First-principles data

* Lu2InS in R-3m: SOGGA volume per atom 22.1 Å³ per atom